{"compound": "PbSnGe6S3Se5", "system": "isolated sheet", "method": "DFT (PBEsol)", "remark": "doubtful", "IP [eV]": 4.7}
{"compound": "polar orthorhombic zirconium dioxide", "system": "(100) surface, film thickness 7.9 Å", "method": "RPBE", "IP [eV]": 7.1}